Simulation summary

Sc3Cu2Al in P4/mmm by r2SCAN => lattice parameter a 3.261 Å, unit cell dimension c 10.03 Å, crystal density 4.500 g/cm^3, mean distance to the closest neighbouring atom 2.808 Å, minimum atomic pair distance r_min 2.767 Å
KNbO3 in P4mm, Sb substituting for Nb, 12.5% Sb by HSE06 (remark: doubtful: the cells may differ in a second way, such as a distortion that only some of them made, so their differences needn't come from the stated change) => lattice parameter a 3.993 Å, unit cell dimension c 4.014 Å, average nearest-neighbor distance at the 6-coordinate dopant site 1.999 Å, change in cell volume per atom -1.255 %